First-principles data

Within r2SCAN with HSE06's shift, a-As33Se67 (remark: a learned potential made the glass) is found to have an optical constant n at 1550 nm of 2.791.

a-Si14S56Te30 was studied in r2SCAN with HSE06's shift (remark: a learned potential made the glass), where its optical constant n at 1550 nm equals 2.901.

Within r2SCAN with HSE06's shift, a-As35Ge13Se52 (remark: a learned potential made the glass) is found to have an optical constant n at 1550 nm of 2.833.

amorphous Ge31Si22Te30Se17 was studied in r2SCAN with HSE06's shift (remark: a learned potential made the glass), where its optical constant n at 1550 nm equals 3.428.

Within r2SCAN with HSE06's shift, a-Sb34Te36S30 (remark: a learned potential made the glass) is found to have an optical constant n at 1550 nm of 3.909.

a-Si24As7Se69 was studied in r2SCAN with HSE06's shift (remark: a learned potential made the glass), where its optical constant n at 1550 nm equals 2.214.

a-Ge32Sb5Te63 was studied in r2SCAN with HSE06's shift (remark: a learned potential made the glass), where its optical constant n at 1550 nm equals 4.672.

Within r2SCAN with HSE06's shift, a-Sb32As28S40 (remark: a learned potential made the glass) is found to have an optical constant n at 1550 nm of 3.320.